Crystal  Symmetry  Method  Remark  Average electron effective mass [m₀]
rhombohedral In<sub>4</sub>Se<sub>3</sub>S  R3m, no. 160  r2SCAN meta-GGA  -  0.14
Ca2In2I3Cl3  Cm  DFT (PBEsol)  doubtful: two programs disagree under PBEsol  3.01
monoclinic Ag<sub>4</sub>Ge<sub>2</sub>S<sub>4</sub>TeSe  Cm, no. 8  r2SCAN meta-GGA  -  0.14
monoclinic barium bismuth oxyborate (BaBiBO<sub>4</sub>)  C2/m, no. 12  r2SCAN+D3(BJ)-ATM  -  0.77